Simulation summary

r²SCAN gives Ca₃IrSi₃ [Imm2] a magnetic moment of 0.0 μB per atom.
r²SCAN+rVV10 predicts that Ac₃NaSe₄ [Cmmm] has a magnetic moment of 0.0 μB per atom.
r²SCAN gives TiW₇ [Im3̄m] a magnetic moment of 0.0 μB per atom.
r²SCAN+rVV10 predicts that MgAu2Ga2 [P-3m1] has a magnetic moment of 0.0 μB per atom.